Simulation summary

Mg3MoO6 in No. 148
functional: r2SCAN+U
K_0: 146 GPa

ThTiO4 in No. 14
functional: r2SCAN
K_0: 157 GPa

wurtzite BAs
functional: r2SCAN
K_0: 141 GPa
measured: BAs (cubic, F-43m): bulk modulus = 148 GPa

LiTi3N4 in No. 65
functional: r2SCAN
K_0: 243 GPa